DFT results

[GGA-PBEsol] 1T-Li2MnO2: largest spin moment on one atom = 4.419 μB
[GGA-PBEsol] Sc5Al3N8 in P3m1: formation energy = -1.63 eV per atom
[HSE] Sc2TaNbO8 in #3, -2.4% uniaxial strain along [100]: theoretical band gap = 5.21 eV
[PET-MAD-S 1.6 (machine-learned potential)] HfZrSi2O8 in I-4, +2% uniaxial strain along [001]: volume = 9.9 Å³ per atom
[r²SCAN] BSb, sheet, +1% biaxial strain in its plane: ionization energy = 4.71 eV
[LDA] Zn2FeSi in #225 (remark: not the ground state; doubtful): volume = 12.3 Å³ per atom
[rVV10] ZrNbN2 in P4/mmm: volume = 11.7 Å³ per atom
[GGA-PBE] SrFeCO2 in P4/mmm, spins alternating (001) planes: theoretical band gap = 0.00 eV